DFT results

Task: estimate the DFT (PBEsol) result for Sn6In3CuAu2 (P3m1, no. 156) ((0001)-plane biaxial strain: +1.6%, cell clamped out of plane) (remark: doubtful).
Answer: total energy per atom referenced to zero strain 4.142 meV/atom